DFT results

Task: estimate the HSE06 ΔSCF result for a Si atom (bonded to 3 Si at 2.36 to 2.51 Å; 2.1 Å from the defect's centre; 8.9 Å into the Si from the interface) at a Si vacancy (charge 0; 8.6 Å into the Si from the interface) in a stack of SiO₂ film on the Si(110) substrate (remark: atoms' shifts narrowly missed their lab check; one small model of the interface; the frozen core made Si's shifts 12% too large in test molecules).
Answer: silicon 2p core-electron binding energy relative to its average inside the Si with the defect absent 0.12 eV

Task: estimate the DFT (PBEsol) result for Bi_2/4H-SiC(0001) with each topmost Si atom capped by one H (best structure from the search, no reaction with the substrate) (remark: the same calculation in r2SCAN+rVV10 missed its lab check).
Answer: cluster binding energy per atom with respect to atoms in vacuum (> 0 if bound) 1.57 eV

Task: estimate the DD-r2SCAN result for S on O's site next to a vacancy of Si in alpha-quartz SiO2 [P3221] (in its lowest form at each charge) (remark: depends on the cell's size; not checked against measurements).
Answer: pressure coefficient of the (0/-2) transition level relative to the valence band maximum 52 meV/GPa and pressure coefficient of the depth of the (0/-2) charge transition level below the conduction band edge 77 meV/GPa

Task: estimate the RPBE on rescaled PBEsol geometries result for the solute element Mn at the (110)-oriented free surface of W [Im3̄m] (surface: vicinal (5 4 1̄), unreconstructed, step direction: [11̄1], terrace width: 11.6 Å, line density: 1 Mn per 8.2 Å of step, site: terrace center, top layer, substituting W).
Answer: atomic magnetic moment of manganese 2.7 μB

Q: What does r2SCAN+rVV10 give for the Zn monomer at an A step (square microfacet) on Ni(111) (remark: this method missed its lab check on barriers)?
A: The Ed on the upper terrace (hop mechanism) is 0.056 eV, the hop barrier for an adatom attached at the step's foot, moving along the step is 0.317 eV, the step-down diffusion barrier via the hopping mechanism, relative to the upper-edge site is 0.287 eV, the Ehrlich–Schwoebel barrier for hopping (step-descent saddle energy minus terrace saddle energy) is 0.288 eV, the push-out barrier for step descent, from the upper edge is 0.601 eV and the Ehrlich–Schwoebel barrier for exchange (step-descent saddle energy minus terrace saddle energy) is 0.601 eV.

Task: estimate the r2SCAN ΔSCF on r2SCAN+rVV10 geometries result for a Cl atom (bonded to Mo; Cl-Mo 2.42 Å) of intact adsorbed MoO2Cl2 on bare InP(110) surface (adsorption density 0.68 nm⁻²) (remark: its lab check passed, but had no case like this; less sure, as electrons probably drifted into a level that the hole pulls down).
Answer: Cl 2p3/2 BE (vs. E_vac of the adsorbate-free surface, one-point calibration to experiment) 203.09 eV

Q: What does optB88-vdW//rev-vdW-DF2 give for dissociation of adsorbed TaBr into adsorbed Ta and Br on Al-terminated Al₃Ta(110) precovered with 6.5 Al per nm² (supercell area of 1.4 nm²) (remark: this method puts whole depositions too far uphill; an adsorbed state may be short-lived)?
A: The ΔE of reaction with adsorbates at infinite separation is 0.76 eV.

Q: What does r2SCAN+rVV10//rev-vdW-DF2 give for solid Os(C5Me5)(C10H11) (C10H11 has SMILES [CH2-]C(C)=Cc1ccccc1) (molecular solid in P21/c, primitive cell of 4 formula units, assumed to pack like the corresponding ruthenium compound) (remark: the same calculation in rev-vdW-DF2 missed its lab check on differences between like compounds)?
A: The static sublimation energy without vibrational contributions is 125.7 kJ mol⁻¹ and the Δ_subH at 298 K (approximated by static Δ_subE − 2RT) is 120.8 kJ mol⁻¹.

Q: What does DFT (r2SCAN) give for an extra Be atom in amorphous Ni55W45 (relaxed from the largest voids, mean over sites) (remark: this method missed its lab check; a learned potential made the glass; single hops understate the barrier to diffusion)?
A: The energy barrier of the most facile single hop is 1.29 eV.

Task: estimate the r2SCAN with semicore states result for a Zn atom (bonded to 4 O at 1.96 to 2.07 Å) (the lower in coupling of 2 such) in In-Ga-Zn oxide (amorphous, 1:3:6 metal atomic ratio) (defect-free quenched configuration #8) (remark: such values missed their lab check; a learned potential made the glass).
Answer: ⁶⁷Zn NMR quadrupolar coupling parameter C_Q -14.7 MHz

Task: estimate the r2SCAN+rVV10 result for the reaction Zr(acac)3* + F* + Hacac(g) → Zr(acac)4* + HF(g) at a top Zr atom (originally bonded to 6 F; already out on the surface, 6.4 Å from its lattice site) on fluorinated monoclinic ZrO₂(1̄11) surface at a F coverage of 18.0 nm⁻² (surface: rebuilt, cell area: 1.33 nm²) (remark: not checked against measurements; a state may be metastable; crowded by its periodic images; the surface has many rebuilt forms, and lower ones may exist; the surface is metastable, as it has a lower form).
Answer: energy of reaction for ligand uptake 0.65 eV

Q: What does r2SCAN with HSE06 band edges give for a platinum dopant on a tungsten site in O3 W1 [P2₁/c] (remark: spin-orbit coupling matters here, and is left out; less sure for a partly filled d or f shell; the host's gap is unsure)?
A: The ε(−/2−) − Ev is 1.58 eV and the Ec − ε(−/2−) is 1.53 eV.

Task: estimate the DFT (r2SCAN) result for Be_Zr in a-Ru₅₀Zr₅₀ (averaged over the different sites) (remark: not checked against measurements; a learned potential made the glass; only 1 site gave a value; sites were chosen for an easy hop of the host's atom).
Answer: defect-pair binding energy with a neighbouring V_Zr (positive: attractive, negative: repulsive) -0.16 eV and ΔE‡ for the hop into a neighboring Zr vacancy 0.23 eV

Q: What does HSE06-D3//r2SCAN+rVV10 give for atomic N adsorbed on hydroxylated MgO(111), with 13.1 bridging OH per nm² (coverage 1.09 per nm², reacted: NH (with H from the surface, on O)) (remark: not checked against measurements; other products may be lower)?
A: The ΔE_ads, reactive, from the gas phase (exothermic < 0) is -2.18 eV.

Task: estimate the DFT (PBEsol) result for polar orthorhombic (Pca21) HfO₂ with Nd on 6.25% of the cation sites and compensating vacancies on 1.56% of the O sites ((111) epitaxial film, biaxial strain of +2%, alloy modelled by one Hf₃₀Nd₂O₆₃ SQS, spatially uniform switching via a tetragonal structure) (remark: the same calculation in r2SCAN+rVV10 missed its lab check; the tetragonal structure is no minimum here, so the path may pass by others; real films switch at far lower fields).
Answer: ideal coercive field from the steepest point of the switching energy profile, forward 11.4 MV/cm and Ec (intrinsic, max. path slope, backward) 8.3 MV/cm

Task: estimate the LAK on r2SCAN geometries result for an In atom (bonded to 5 O and 1 H; to 6 O without the defect; 2.20 Å from the defect) at an O vacancy holding two H (charge 0; as two H on metals; the missing O was bonded to 2 In and 2 Ga; nearest metals Ga at 2.0 Å, Ga at 2.0 Å, In at 2.6 Å, In at 2.6 Å and Ga at 3.5 Å) in amorphous indium gallium oxide with an atomic In:Ga ratio of 2:1 (remark: such values missed their lab check, which had only other elements; a learned potential made the glass).
Answer: ¹¹⁵In nuclear quadrupole coupling constant (C_Q) -231 MHz

Q: What does ωB97M-V/SMD//B3LYP-D4 with no outer waters give for the TaO(C₂H₄NO₂)(OH)₄²⁻ ion in water solution (distorted octahedral, singlet, ligand bound by 1 amine N; ligand, in any protonation state: glycinate)?
A: The IAO charge on Ta is 1.87 e, the intrinsic atomic orbital charge on the glycinate ligand is -0.78 e, the average OH ligand charge (IAO) is -0.55 e, the oxo oxygen partial charge from intrinsic atomic orbital analysis is -0.90 e and the intrinsic atomic orbital (IAO) charge of the most positive hydrogen is 0.392 e.

Q: What does RPBE//rev-vdW-DF2 give for CHC* → CH* + C* on N/Ir(111) (N precoverage = 5.8 nm⁻²) (supercell area of 1.03 nm²) (remark: not checked against measurements; the layer rearranges into a higher form than its reference, and a lower one may exist)?
A: The ΔE of reaction with adsorbates at infinite separation is 0.15 eV.

Task: estimate the rev-vdW-DF2 result for Si₂H₆* dissociation to 2 SiH₃* on Mo(321) pre-covered with 7.2 Cl atoms/nm² (supercell area of 1.11 nm²) (remark: this method missed its lab check on clean surfaces' barriers; the layer rearranges into a higher form than its reference, and a lower one may exist; only an estimate, as no saddle converged).
Answer: reverse barrier referenced to the products adsorbed separately 3.01 eV and ETS relative to the gas-phase reactant -0.70 eV

Q: What does DFT (r2SCAN) give for 4H-SiC:Tl (P63mc, [Tl] = 1.3×10²¹ cm⁻³, 2.78% of C sites) (periodically repeated neutral dopants, h site coordinated by 4 Si, r2SCAN lattice constants of the pristine host, site symmetry 3m, no SOC) (remark: not checked against measurements; another form is close in energy, and other methods may prefer it)?
A: The theoretical mean energy of the majority-spin Tl p level in the gap above the valence band edge is 1.50 eV, the theoretical majority-spin Tl p gap-level bottom above the VBM is 1.00 eV, the theoretical top of the spin-majority Tl p states within the gap relative to the valence band maximum is 2.18 eV, the occupation of the majority-spin Tl-p level between the VBM and CBM is 93 % and the Tl character of the majority-spin Tl p level in the band gap is 31 %.

Q: What does HSE06-D3(BJ)//r2SCAN+rVV10 give for the ligand transfer F* + TiCl4 → Cl* + TiFCl3, which hands Cl to a top Al atom (originally bonded to 6 F; already with 1 Cl in place of as many F) on α-AlF3(01-12) at its sixfold site (1.92 nm² cell) (remark: not checked against measurements; the ligand ends on another atom)?
A: The overall reaction energy, separated reactants to separated products is 0.10 eV.

Q: What does HSE06 on r2SCAN geometries give for a Zn atom (bonded to 4 O; 3.41 Å from the defect) at interstitial H (charge +1; as a hydroxyl; nearest metals Ga at 2.4 Å, Ga at 2.5 Å, Zn at 2.8 Å, Zn at 2.8 Å and Ga at 3.0 Å) in amorphous gallium zinc oxide with an atomic Ga:Zn ratio of 1:1 (remark: such values missed their lab check; a learned potential made the glass)?
A: The ⁶⁷Zn NMR quadrupolar coupling parameter C_Q is 17.6 MHz.

Task: estimate the PBE0-D3(BJ)/SMD//B3LYP-D4 result for the H₃PO₄-promoted aqueous-phase hydrolysis of the Si-Ge linkage in the Si(GeH₃)₂(OH)-GeH₃ cluster representing SiGe (microsolvated by 3 additional H2O, c(etchant) = 1 mol/L, direct path without an adduct) (remark: this method missed its lab check; ωB97M-V's barriers for Ge and SiGe are far above those from measured etch rates).
Answer: free energy of activation ΔG_act (25 °C, max. rise from reactants or any prior minimum) 96.4 kJ mol⁻¹ and log10 k (Eyring, per bond, k in s⁻¹, 25 °C, 1 M etchant) -4.1

Q: What does r2SCAN+rVV10 give for a free-standing (110) film of 8 cation layers cut from polar orthorhombic (Pca21) ZrO2 (polar axis c, with 3 × (O replaced by 2 F) on each face per 37 Å² cell) (remark: not checked against measurements; it may have no barrier to the lower form; only metastable)?
A: The average net cation charge from Bader analysis in cation layer 1 from the surface, mean of both surfaces is 2.75 e, the average net cation charge from Bader analysis in cation layer 2 from the surface, mean of both surfaces is 2.72 e, the average net cation charge from Bader analysis in cation layer 3 from the surface, mean of both surfaces is 2.70 e and the average net cation charge from Bader analysis in cation layer 4 from the surface, mean of both surfaces is 2.68 e.